DFT results

Si–O scission (cluster: Si(CH3)(OH)2-OH, model for: low-k SiCOH, etchant: aq. HF with H3O⁺), 3 additional explicit water molecules, 1 M preassociated etchant, associative pathway / DLPNO-CCSD(T)/CBS//B3LYP-D4 plus ωB97M-V/SMD solvation (remark: this method missed its lab check) / Gibbs energy barrier at 25 °C (largest rise from the reactants or any minimum reached first) 73.6 kJ/mol / log10 of the Eyring rate per bond in s⁻¹ (25 °C, 1 mol/L of preassociated etchant) -0.1
zinc blende GaN with Zn on 8.33% of the cation sites and Si on 8.33% of the cation sites, stress-free, one quasi-random Ga40Zn4Si4N48 cell / GGA-PBEsol (remark: not checked against measurements) / energy relative to the wurtzite phase -15.0 meV per formula unit
reaction Mo(N(CH3)2)4(g) + 2 SiH3N(CH3)2(g) → MoSi2(s) + 6 CH3NCH2(g) + 6 H2(g) / ωB97M-V with measured sublimation enthalpies and rev-vdW-DF2's formation energy of the solid (remark: this method missed its lab check) / reaction enthalpy at 298 K 3.01 eV
slab model of the orthorhombic Pbcn HfO2 (110) surface (free-standing, 4 cation layers), indexing cell 4.9 Å × 5.7 Å × 5.2 Å, H2O uptake of 3 per 39 Å² per side / LDA on r2SCAN+rVV10 geometries (remark: not checked against measurements; some molecules are loosely bound and turn easily; sensitive to the arrangement of H) / magnitude of the difference between its faces' vacuum levels 0.01 eV
two-atom system of uncharged Li and Cu in free space, lowest potential curve found, separated-atom asymptote set to zero / scalar-relativistic Hartree-Fock (remark: not checked against measurements) / interaction energy (1.3 Å apart) 5.097 eV / interaction energy (1.4 Å apart) 3.611 eV / interaction energy (1.5 Å apart) 2.539 eV / interaction energy (1.6 Å apart) 1.746 eV / interaction energy (1.8 Å apart) 0.709 eV
supported Au_3 cluster on a single layer of WS2, lowest-energy structure found, unreacted with the surface / rev-vdW-DF2 (remark: the same calculation in r2SCAN+rVV10 missed its lab check) / binding energy per atom against isolated adatoms (positive if bound) 1.00 eV / energy to detach one atom as an isolated adatom 1.00 eV / energy per atom relative to the bulk metal 1.55 eV / binding energy per atom against free atoms (positive if bound) 1.82 eV
gaseous Re(NH2), name: amidorhenium / ωB97M-V//ωB97X-D3(BJ) (remark: not checked against measurements; a structure keeps a stray imaginary mode) / adiabatic electron affinity 0.67 eV
Pt (platinum) in No. 225, Cd substituting for Pt at the unstable stacking fault for 1/6[11-2] slip on (111) / PBEsol on r2SCAN geometries (remark: not checked against measurements) / segregation energy (on the site nearest the fault plane, negative if bound) -0.106 eV
amorphous InGaZnO4 of low density (5.53 g/cm³), O atom (bonded to 2 In and 1 Zn; 2.47 Å from the defect) at an O vacancy holding one H (charge -1; as H on metal; the missing O was bonded to 3 In and 1 Zn; nearest metals In at 1.7 Å, Zn at 2.0 Å, In at 2.5 Å, In at 2.7 Å and In at 2.8 Å) / r²SCAN (remark: such values missed their lab check; a learned potential made the glass; it may ionize in a larger cell; metals trap two of the electrons, and in HSE06 such forms are almost never as stable as charge +1) / quadrupole coupling C_Q of ¹⁷O 4.02 MHz / field-gradient asymmetry η 0.88
HfSi2 (hafnium disilicide) in No. 63, Si excess of 0.2 at.% / r2SCAN + dilute-defect thermodynamics (remark: this method missed its lab check on diffusion in compounds; a lower path may exist) / effective activation energy at 300 °C of diffusion by the Hf vacancy, formation plus migration (along c) 5.54 eV / effective activation energy at 300 °C of diffusion by the Si antisite-vacancy pair, formation plus migration (along c) 4.37 eV / effective activation energy at 300 °C of diffusion by the divacancy, formation plus migration (along c) 3.56 eV / effective activation energy at 300 °C of diffusion by the Hf interstitial, formation plus migration (along c) 8.26 eV
H-covered 4H-SiC(000-1) with bilayer steps, reaction H* + H* → H2(g) (recombinative desorption) at two neighbouring atoms of a step's edge (Si-H and Si-H), 2.62 nm² cell / ωB97M-V//r2SCAN+rVV10 (remark: not checked against measurements) / reaction energy (to the adsorbed products, before desorption) 3.59 eV
Si (silicon), Cl_Si defect, charge +2, spin 1/2, about C2v symmetry, nucleus: Cl with 2 Si at 2.39 to 2.47 Å, part of the defect, 2.97 Å from the atom with the most spin / HSE / quadrupole coupling eQVzz/h of ³⁵Cl -24.1 MHz / field-gradient asymmetry η 0.74 / net spin on the atom (in its Voronoi cell) 0.054 electrons / net s spin on the atom (in its PAW sphere) 0.027 electrons / net p spin on the atom (in its PAW sphere) -0.008 electrons / net d spin on the atom (in its PAW sphere) 0.001 electrons
the reaction CHNH* → CH* + NH* on Mo(111) / RPBE//rev-vdW-DF2 / activation barrier from the adsorbed reactant 0.40 eV
α-cristobalite SiO2(101) at a single-silanol coverage of 4.9 groups/nm², etch step (*O)3Sn(OH) + HF(g) + H2O(g) → (*O)3SnF + H2O(g) + H2O(g) (HF replacing OH, with H2O as the proton's relay; Sn in place of the reacting Si atom), 1.63 nm² supercell / RPBE//r2SCAN+rVV10 (remark: r2SCAN+rVV10 missed its lab check on barriers; a barrierless path may exist; a higher saddle may lie on the way; the saddle covers only a later part of the step) / transition-state energy (relative to the separated reactants) -0.62 eV
wurtzite AlN in P63mc, Cl on N's site, charge -1, spin 1/2, about Cs symmetry, nucleus: Al with 4 N at 1.92 to 2.03 Å, 2.69 Å from the atom with the most spin / r2SCAN on HSE06 geometries / net spin on the atom (in its Voronoi cell) -0.017 electrons
ethylenediamine adsorbed on hydroxylated α-Al2O3(0001), with 15.3 bridging OH per nm², undissociated, 0.73 molecules/nm² / RPBE-D3//r2SCAN+rVV10 (remark: not checked against measurements) / adsorption energy (negative if bound) -0.85 eV